With r2SCAN, we obtain for an interstitial O2 molecule in amorphous InGaZnO4 (cooled at 3 K/ps) (at a site beside a void where it rests at charge 0 as a triplet O2 molecule, with O bonded to Zn at 2.25 Å, and O bonded to In at 2.52 Å) (remark: a learned potential made the glass; not checked against measurements, and a related check on crystals missed; one site in one model) a transition level ε(0/2-) measured down from the CBM of 0.47 eV, a transition level ε(0/-) measured down from the CBM of 0.70 eV and a transition level ε(-/2-) measured down from the CBM of 0.24 eV.